According to r²SCAN, BaCu3NbO5 in #12 has a theoretical density of 5.81 g/cm³, a decomposition energy (negative if stable) of 100 meV/atom and an E_coh per atom of 5.32 eV/atom.
According to r²SCAN, Co5Ni in #164 has a theoretical density of 8.97 g/cm³, a decomposition energy (negative if stable) of 29 meV/atom, an E_coh per atom of 4.70 eV/atom and a total density of states (TDOS) at E_F of 0.73 per eV per atom.
At the r²SCAN level, Rb2K2ZrPo4 in Pnma shows a theoretical density of 4.67 g/cm³, a decomposition energy (negative if stable) of 8 meV/atom and an E_coh per atom of 2.99 eV/atom.
At the r²SCAN level, Sr3PtN2S2 in #115 shows a theoretical density of 5.43 g/cm³, a decomposition energy (negative if stable) of 272 meV/atom, an E_coh per atom of 4.59 eV/atom and a total density of states (TDOS) at E_F of 0.27 per eV per atom.